Simulation summary

[r2SCAN meta-GGA] Y5Se3 (Pnma): theoretical density = 5.81 g/cc, E_hull (compound itself excluded from the hull) = 242 meV atom⁻¹, cohesion energy = 4.80 eV/atom, N(EF) = 0.61 per eV per atom